r2SCAN molecular dynamics run on H-passivated Si(110) (one H per top-layer Si) after substitution of F for H at 0.8 nm⁻², recoil ejection of SiF from the surface, 10.1 eV of recoil energy imparted along the outward normal to the entire SiF moiety, attached via 3 Si–Si bonds with its Si lying 1.31 Å beneath the topmost atom, 1.25 nm² simulation cell, 0 K, single run finished: magnetic moment within the SiF's atomic spheres (at 93.6 fs) = 0.14 μB, magnetic moment within the SiF's atomic spheres (at 120.6 fs) = 0.29 μB